DFT results

Compound, Method, Ti-N bond length in the transition state (breaking bond) [Å], "Magnitude of the imaginary vibrational wavenumber at the saddle point, slab kept rigid [cm⁻¹]", net Bader charge of the adsorbate at the transition state [e], Change in forward activation energy on including zero-point energy [eV]
reaction Ti(N(CH3)2)(NH2)(Cp)* → Ti(N(CH3)2)(Cp)* + NH2* on N/Ti-terminated TiN(100), rev-vdW-DF2, 3.08, 96, -0.42, -0.03